When an ordered monolayer of the amine C10H6F17N (R-NH2 → RNH2*, R = 1H,1H,2H,2H-perfluorodecyl) on bare tetragonal SrTiO3(001), SrO-ended (2.2 molecules per nm², 2 per cell) is calculated with optB88-vdW on rev-vdW-DF2 geometries (remark: this kind of calculation missed its lab check; such changes were mostly too negative), the change in work function on coating (the step in the vacuum level, with no band bending) is -0.25 eV.

We ran optB86b-vdW on MoS2 (5L, AbA-BcB-AbA-BcB-CbC) (sites lettered from the bottom, anions in capitals) (remark: not checked against measurements; this method probably binds layers somewhat too strongly) and found that its interlayer binding energy (per interface) is 25.26 meV/Å².

When antipolar orthorhombic Pbca ZrO2 with 1.56% uncompensated O vacancies on the O sites (clamped to the polar phase's (001) plane at -2% biaxial strain, in its own lowest orientation, Zr32O63 cell) is calculated with r2SCAN (remark: not checked against measurements), the calculated band gap (counting any defect levels) is 1.61 eV.

When H3O⁺-assisted hydrolytic Si–C bond rupture in aqueous medium (Si(OH)3-CH2Si(OH)3 cluster for SiC or SiCO) (3 further explicit waters, etchant at 1 mol/L, dissociative path) is calculated with B3LYP-D4/C-PCM (remark: this method missed its lab check; probably too high, as the hydronium must stay beside the bond), the Gibbs energy rise at 25 °C (between the two points that set ωB97M-V's barrier) is 158.6 kJ/mol.

When the reaction Hf(HN(CH3)2)(N(CH3)2)2CpN* → Hf(N(CH3)2)2CpN* + HN(CH3)2* on Hf/N-terminated HfN(100) is calculated with rev-vdW-DF2 (remark: this method missed its lab check; the barrier may be far too high, as the path may not begin at the reactant's lowest pose), the activation barrier from the adsorbed reactant is 1.04 eV.

We ran HSE06 on r²SCAN geometries on an H atom (neighbours Zn at 1.66 Å (which has 3 O), Zn at 1.79 Å (4 O); nearest O at 2.59 and 2.77 Å) at interstitial H (charge -1; as H on metal; nearest metals Zn at 1.7 Å, Zn at 1.8 Å, Zn at 2.9 Å, Zn at 2.9 Å and In at 3.1 Å) in amorphous In-Ga-Zn-O (In:Ga:Zn = 5:1:6) (remark: such values missed their lab check, which had only other elements; a learned potential made the glass; usually not the lowest form at this charge) and found that its quadrupole coupling C_Q of ²H is 0.062 MHz and its field-gradient asymmetry η is 0.30.

We ran PBEsol on HSE06 geometries on the Hf-Hf pair (Hf_Al–Hf_Al) in sapphire (Al2O3) (charge 0, spin 1, about Ci symmetry, nucleus: O with 2 Al at 1.77 to 1.86 Å and 2 Hf at 2.07 to 2.11 Å, 2.07 Å from the atom with the most spin, mean of 2 alike) (remark: the ground state is unsure; the sign means little, as η is near 1) and found that its quadrupole coupling eQVzz/h of ¹⁷O is -1.73 MHz.

We ran r2SCAN on interstitial oxygen close to the interface between HfO2 and GaN(0001) (3.5 Å into the amorphous HfO2 from interface 1, the Ga face, (0001), of GaN against HfO2, bonded to 3 Hf + 1 O at charge 0, bonded to 4 Hf at charge -2) (remark: one site in one model; includes a wider rearrangement of the stack; not converged with the cell's size; the same calculation in HSE06 missed its lab check) and found that its effective correlation energy U (charge -1) is -0.60 eV.

We ran harmonic transition-state theory on rev-vdW-DF2 on the reaction Ru(hfac)2(CO)2* → Ru(hfac)(CO)2* + hfac* on Ru(0001) precovered with 5.0 O per nm² (1.59 nm² cell, hfac: hexafluoroacetylacetonate) (remark: this method missed its lab check on clean surfaces' barriers; the barrier may be too high, as the path starts above the reactants' lowest state; any barrier to entering the layer is left out; DFT didn't follow the whole path; may be too fast, as any rise to the separated fragments isn't counted) and found that its log10 of the reaction probability per collision from the gas (300 °C, if the layer doesn't block it) is 0.0.

We ran ωB97M-V//ωB97X-D3(BJ) on the gas-phase ligand exchange Ni(CH2CHCH2)Cp + SiF4 → NiCpF + SiF3CH2CHCH2 (remark: not checked against measurements; spin-contaminated) and found that its transition-state enthalpy at 298 K (relative to the separated reactants, singlet path, step 2 of 2) is 107.6 kJ/mol.

We ran HSE06 on Ag on Sn's site in rutile SnO2 in P42/mnm (net spin 2 μB at charge -1 and 1 μB at charge -2) (remark: such energies were too low in their lab check) and found that its vertical photoionization energy (electron release from charge -2) is 0.95 eV and its vertical emission energy if radiative (hole capture at charge -2) is 1.91 eV.

When a surface O atom (bonded to H and 2 La; donating an H bond to O; 0.1 Å above the adsorbate-free surface's top heavy atom) beside the adsorbed product of the step O-Zr(NEtMe)3* + H2O → O-Zr(NEtMe)2(OH)* + HNEtMe (earlier: Zr(NEtMe)4 binds at O-H and loses NEtMe as HNEtMe) on hydroxylated hexagonal La2O3(0001), with 10.0 OH per nm² (coverage 0.83 per nm²) is calculated with PBEsol ΔSCF on r²SCAN+rVV10 geometries (remark: its lab check passed, but had no case like this; one of several forms of this termination; the surface is metastable, as it has a lower form; the product may have lower forms; a little less sure, as it converged slowly), the core-level O 1s binding energy (from the vacuum level of the adsorbate-free surface, calibrated to one measured line) is 533.54 eV.

When the band of the O-H stretch of weakly hydrogen-bonded OH bonded to Si (the lower in wavenumber of 2 such; one mode per cell) at the reacting site after the step O-SiMe3* + [AlMe2(OiPr)]2 → O-Al2Me3(OiPr)2* + SiMe4 (earlier: SiMe3(NMe2) binds at O-H and loses NMe2 as HNMe2) on α-cristobalite SiO2(101) with a single-silanol density of 4.9 nm⁻² (1.6 nm² cell) is calculated with PBEsol (remark: such values missed their lab check in r2SCAN+rVV10; the product may have lower forms), the harmonic wavenumber is 3523 cm-1.

We ran HSE06 on the P-vacancy pair (P_Si–V_Si) in 3C-SiC (3C polytype, charge 0, spin 3/2, about Cs symmetry, nucleus: Si with 4 C at 1.84 to 1.90 Å, 1.84 Å from the atom with the most spin, mean of 2 alike) and found that its net spin on the atom (in its Voronoi cell) is 0.009 electrons, its net s spin on the atom (in its PAW sphere) is -0.003 electrons, its net p spin on the atom (in its PAW sphere) is -0.007 electrons and its net d spin on the atom (in its PAW sphere) is 0.011 electrons.

We ran r²SCAN+rVV10 on a single indium adatom on the germanium (100)-(2×1) surface with one hydrogen atom bonded to every dimer atom (remark: may depend on the cell and k-mesh) and found that its distance to the nearest Ge atom (at its lowest site) is 3.04 Å, its height above the clean surface's outermost atom (at its lowest site) is -0.51 Å, its Bader charge (at its lowest site) is 0.56 e and its magnitude of its Hirshfeld spin moment (at its lowest site) is 0.00 μB.

When an O atom (in C2H3O2, which has no bond to the surface; bonded to C; accepting 2 H bonds from N; one of 2 alike) of reacted acetic acid (split into C2H3O2 (with no bond to the surface) and H (on N)) on GaN(0001) with 0.75 ML NH2 and 0.25 ML NH3 together capping every top Ga atom (coverage 0.95 per nm²) is calculated with r²SCAN ΔSCF on r²SCAN+rVV10 geometries (remark: its lab check passed, but had no case like this; the slab has an unscreened polarization field; the slab's own field lowers the top's lines by roughly 0.2 eV against the substrate's; other products may be lower), the core-level O 1s binding energy (from the vacuum level of the adsorbate-free surface, calibrated to one measured line) is 534.74 eV.